First-principles data

compound  symmetry  case  method  result
Ti$_2$CN  R$\bar{3}$m, no. 166  Se$_{N}$ defect, 14.3% Se  DFT (r2SCAN)  electronic DOS in a window of about ±0.4 eV centered on the Fermi energy 0.335 states/eV per atom
Ge$_2$SSe$_3$  -  2D sheet  DFT (r2SCAN)  electronic DOS in a window of about ±0.4 eV centered on the Fermi energy 0.162 states/eV per atom
ZrTiSi$_4$  Amm2, no. 38  Hf$_{Ti}$ defect, 1 in 5  r2SCAN+SOC  electronic DOS in a window of about ±0.4 eV centered on the Fermi energy 0.248 states/eV per atom
RbKW$_2$O$_6$  Fm$\bar{3}$m, no. 225  -  LDA (VWN)  electronic DOS in a window of about ±0.4 eV centered on the Fermi energy 0.202 states/eV per atom
monoclinic Bi5AlGa4  Cm  -  DFT (r2SCAN)  electronic DOS in a window of about ±0.4 eV centered on the Fermi energy 0.062 states/eV per atom
Li$_7$Pb$_2$  Cmmm, no. 65  Cd$_{Pb}$ defect (next to 13 Li and 1 Pb), 1 in 8  DFT (r2SCAN)  electronic DOS in a window of about ±0.4 eV centered on the Fermi energy 0.192 states/eV per atom
InSb$_3$Te$_6$  R3m, no. 160  -  DFT-LDA  electronic DOS in a window of about ±0.4 eV centered on the Fermi energy 0.176 states/eV per atom
TaNbCN  P3m1, no. 156  C$_{N}^{0}$ defect (next to 3 Nb and 3 Ta), 32-atom cell  optB88-vdW  electronic DOS in a window of about ±0.4 eV centered on the Fermi energy 0.367 states/eV per atom
MnFe$_2$Co$_2$Ni$_7$  Pmmm, no. 47  Cu$_{Ni}$ defect (site 2 of 5), 14.3% Cu  DFT (PBEsol)  electronic DOS in a window of about ±0.4 eV centered on the Fermi energy 0.828 states/eV per atom; spin polarization around the Fermi energy -46.43 %; cell spin magnetic moment 15.7 Bohr magnetons; largest local magnetic moment (spin contribution) 3.175 Bohr magnetons
YNi$_4$B  P6/mmm, no. 191  -  DFT (PBEsol)  electronic DOS in a window of about ±0.4 eV centered on the Fermi energy 0.561 states/eV per atom
ZrTi$_2$N$_3$  P$\bar{3}$m1, no. 164  V$_{Zr}^{0}$ defect, 24-atom cell  DFT (PBE)  electronic DOS in a window of about ±0.4 eV centered on the Fermi energy 0.369 states/eV per atom
pyrite PdSe$_2$  -  -  rSCAN  electronic DOS in a window of about ±0.4 eV centered on the Fermi energy 0.550 states/eV per atom